Computed values

compound & case & method & remark & result \\
\hline
single Hf atom on free-standing monolayer 1H-WSe2 with one Se of the top layer substituted by O & - & HSE06+rVV10 on r2SCAN+rVV10 geometries & not checked against measurements; the top is a crossing of two electronic states; a trap on the path costs more to leave; from below, a trap on the path costs more to leave; the highest hop lies on one face, not in the crossing & crossing barrier from the upper face to the lower face, with the landed adatom as initial state 2.50 eV; activation energy for passing through the sheet from below, starting from the landing site 0.28 eV \\
non-crystalline GaF3 & reaction Ga* + 3 F* + 2 H(Me2amd)(g) → Ga vacancy + GaF(Me2amd)2(g) + 2 HF(g) (Me2amd = N,N'-dimethylacetamidinate) at a top Ga atom (originally bonded to 5 F), lateral cell area of 1.39 nm² & r2SCAN+rVV10 & this method missed its lab check on which materials etch; one site of one small amorphous model & overall ΔE per removed atom 2.63 eV \\